Al3IrHf3Si2 (#189) was studied in rVV10, where its density of states within about 0.2 eV of the Fermi energy equals 0.629 states/eV per atom. Within BEEF-vdW, TaHfSi (#46) (constrained to the HfZrSi lattice) is found to have a density of states within about 0.2 eV of the Fermi energy of 0.602 states/eV per atom. Within HSE06, AuAs (#63) is found to have a density of states within about 0.2 eV of the Fermi energy of 0.333 states/eV per atom and a mean magnitude of the group velocity on the Fermi surface of 6.921 10⁵ m/s. Within LDA, Ti3N2 (#167) is found to have a density of states within about 0.2 eV of the Fermi energy of 0.430 states/eV per atom. Within PBEsol, CuAgCa (#129) (constrained to the CaMgCu lattice) is found to have a density of states within about 0.2 eV of the Fermi energy of 0.475 states/eV per atom, a Drude plasma energy ħω_p averaged over directions of 4.439 eV, a ħω_p,ab of 5.025 eV, a c-axis Drude plasma frequency of 2.936 eV, a directionally averaged resistivity–mean free path product of 17.90 10⁻¹⁶ Ω m² and a ρ0λ within the basal plane of 14.15 10⁻¹⁶ Ω m². Within PBEsol+SOC, full-Heusler Rh2MnSb (#225) is found to have a density of states within about 0.2 eV of the Fermi energy of 0.981 states/eV per atom, a highest spin magnetic moment among all atomic sites of 3.780 μ_B and a maximum absolute m_orb over all atomic sites of 0.026 μ_B. Within PBEsol, Ti2CuAg3 (P-6m2) (-1.5% biaxial strain in the (11-20) plane) is found to have a density of states within about 0.2 eV of the Fermi energy of 0.731 states/eV per atom, a strain energy of 5.673 meV/atom and a half-trace of the in-plane stress tensor (compression negative) of -4.030 GPa. Ni3Nb (#221) was studied in AM05, where its density of states within about 0.2 eV of the Fermi energy equals 1.978 states/eV per atom, its mean magnitude of the group velocity on the Fermi surface equals 1.552 10⁵ m/s, its spin polarisation of the electronic states near the Fermi level equals 10.13 % and its highest spin magnetic moment among all atomic sites equals 0.118 μ_B. NbHf (#11) was studied in AM05, where its density of states within about 0.2 eV of the Fermi energy equals 1.341 states/eV per atom and its mean magnitude of the group velocity on the Fermi surface equals 2.991 10⁵ m/s. Within OFR2, GaMgCaSr (#216) is found to have a density of states within about 0.2 eV of the Fermi energy of 0.547 states/eV per atom and a mean magnitude of the group velocity on the Fermi surface of 5.613 10⁵ m/s. Ga3AuLa (#107) was studied in vdW-DF2, where its density of states within about 0.2 eV of the Fermi energy equals 0.502 states/eV per atom. SnAg4Ni (#12) was studied in AM05, where its density of states within about 0.2 eV of the Fermi energy equals 0.409 states/eV per atom. AuPtHf2 (#65) was studied in OFR2, where its density of states within about 0.2 eV of the Fermi energy equals 0.844 states/eV per atom and its mean magnitude of the group velocity on the Fermi surface equals 4.703 10⁵ m/s. AgAlIn2 (Amm2) was studied in r²SCAN+SOC, where its density of states within about 0.2 eV of the Fermi energy equals 0.357 states/eV per atom and its mean magnitude of the group velocity on the Fermi surface equals 11.12 10⁵ m/s. Within TM, Mo4Al3 (P6/mmm) is found to have a density of states within about 0.2 eV of the Fermi energy of 0.588 states/eV per atom. Within PBEsol+D3(BJ), PbSnIn2 (#119) (uniaxially strained by +1% along [010]) is found to have a density of states within about 0.2 eV of the Fermi energy of 0.540 states/eV per atom.